Computed values

Task: estimate the r2SCAN meta-GGA result for Al$_{3}$TiHf$_{3}$ (space group No. 183).
Answer: mean linear thermal expansion coefficient at room temperature within the full quasi-harmonic approximation (r2SCAN) 8.0 ppm/°C and percentage of the positive CTE contribution offset by negative-Grüneisen modes at room temperature (r2SCAN) 0.00 %

Task: estimate the linear response in r²SCAN result for ZrScH$_{6}$ (space group No. 200) (spin-orbit: if heavy).
Answer: λ$_{e}$-ph 0.64

Task: estimate the r2SCAN meta-GGA result for monoclinic Cu<sub>2</sub>CdTiS<sub>4</sub> (space group Pc, #7).
Answer: volume per atom 20 Å^3/atom

Q: What does HSE06 hybrid DFT give for Al$_{4}$InTl$_{4}$CsGe$_{5}$O$_{20}$ (space group No. 81)?
A: The magnetic moment per atom is 0.0 μ_B/atom.

Task: estimate the HSE06 hybrid DFT result for NbSbO5 (space group C2).
Answer: calculated E$_{g}$^dir 4.26 eV, calculated band gap in the presence of spin-orbit coupling 4.26 eV, density ρ 5.95 g/cm³ and formation energy with respect to competing phases 16 meV/atom

Task: estimate the r²SCAN+rVV10 result for W$_{2}$SmTlO$_{8}$ (space group No. 15).
Answer: maximum acousto-optical figure of merit n⁶p²/(ρv³) for longitudinal sound waves 12.69 10⁻¹⁵ s³/kg, maximum n⁷p²/(ρv) for Brillouin scattering 424 10⁻⁹ m² s/kg, orientation-averaged dn/dp 8.22 10⁻³ per GPa and maximum stress-optic coefficient 6.85 per TPa

Task: estimate the HSE06 hybrid DFT result for β-GaAgO$_{2}$.
Answer: magnetic moment per atom 0.0 μ_B/atom

Task: estimate the r2SCAN meta-GGA result for MgCdP4 (space group Pc).
Answer: density ρ 3.10 g/cm³, formation energy with respect to competing phases 29 meV/atom and cohesive energy of the solid 3.06 eV per atom